InGaZnO4 (amorphous, low density, 4.75 g/cm³), Ga atom (bonded to 4 O; 2.59 Å from the defect) at interstitial H (charge +1; as a hydroxyl; nearest metals Ga at 2.4 Å, Ga at 2.6 Å, Zn at 2.7 Å, Zn at 2.9 Å and In at 3.2 Å)
functional: LAK on r²SCAN geometries
remark: such values missed their lab check; a learned potential made the glass
nuclear quadrupole coupling constant C_Q of ⁷¹Ga: 14.9 MHz